According to HSE06, BaP2 (P21/c, No. 14) has a theoretical Eg of 1.12 eV.

At the an optimally tuned hybrid with spin-orbit coupling level, PbBi12O20 (I23, No. 197) shows a theoretical Eg of 3.08 eV.